Calculated properties

Compound	Case	Method	Remark	Result
N_O near the a-HfO2/a-InGa3Zn2O8 interface	1.5 Å into the amorphous InGa3Zn2O8 from interface 1, at a site bonded to 2 Ga + 1 Hf	HSE06	one site in one model; its depth differs with its charge	net spin polarization N↑ − N↓ in charge state +4 1 μB; shortest bond length of the N atom, to O, charge state +4 1.160 Å; intrinsic atomic orbital (IAO) partial charge of N in charge state +4 0.13 e; Hirshfeld spin on the main spin-bearing atom, N, q = +4 0.61 μB
a Ga vacancy near the interface of Si3N4 on the polar faces of Al0.25Ga0.75N	5.8 Å into the Al0.25Ga0.75N from interface 1, the metal face, (0001), of Al0.25Ga0.75N against Si3N4, at a site bonded to 4 N	HSE06	one site in one model	net spin polarization N↑ − N↓ in charge state -3 0.00 μB; d_min(N–N) across the vacancy, q = -3 3.47 Å
extra carbon atom in an interstitial position near the Al2O3/SiC(0001) boundary (4H polytype)	0.5 Å into the amorphous Al2O3 from interface 2, the C face, (000-1), of 4H-SiC against Al2O3, bonded to 1 C + 3 Si at charge +2, bonded to 2 Al + 1 C + 1 Si at charge -4	HSE06	one site in one model; involves a charge that breaks a bond of the interface's own; the defect moves or rebonds away from this site	net spin polarization N↑ − N↓ in charge state -4 0.00 μB; d(C–C), shortest bond of the C atom, q = -4 1.389 Å; intrinsic atomic orbital (IAO) partial charge of C in charge state -4 -0.53 e
a Si dangling bond (backed by three O) with As in place of the Si near the interface of SiO2 on Si(110)	4.3 Å into the amorphous SiO2 from interface 2	HSE06	one site in one model	net spin polarization N↑ − N↓ in charge state 0 0.00 μB; shortest bond length of the As atom, to O, charge state 0 1.735 Å; intrinsic atomic orbital (IAO) partial charge of As in charge state 0 1.36 e